RaAs8 (space group P-1) by DFT-r2SCAN => volume 27.7 Å³/atom
MoSc2 (space group C2/m) by DFT-r2SCAN => volume 20.9 Å³/atom
NbVInC (space group P-3m1) by DFT-r2SCAN => volume 14.7 Å³/atom
Sn3SrSe4 (space group Pm) by optB86b-vdW => volume 28.3 Å³/atom
RbMg4Bi3 (space group P4/mmm) by r²SCAN+rVV10 => volume 32.1 Å³/atom
Mo4Sr7O19 (space group C2/m) by HSEsol => volume 12.7 Å³/atom
Cu5O2(AsO4)2 (space group P-1) by r²SCAN+U => volume 11.9 Å³/atom
V2Ru2Ge (space group R-3m) by DFT-r2SCAN => volume 13.2 Å³/atom
Ga2Sr2I (space group P63/mmc) by rev-vdW-DF2 => volume 30.4 Å³/atom
AlMn6Si (space group C2/m) by DFT-r2SCAN => volume 13.2 Å³/atom
FeTe6O13 (space group R-3) by r²SCAN+U => volume 14.6 Å³/atom
MnLiCl3 (space group C2/m) by r²SCAN+U+rVV10 => volume 20.6 Å³/atom
Ga4HfC4 (space group P-3m1) by DFT-r2SCAN => volume 12.3 Å³/atom
Ga3CaBa3 (space group P63/mmc) by DFT-r2SCAN => volume 33.8 Å³/atom
Ca5ScO6 (space group C2/m) by DFT-r2SCAN => volume 13.2 Å³/atom
Mg2Sn2AsP3 (space group C2) by DFT-r2SCAN => volume 25.6 Å³/atom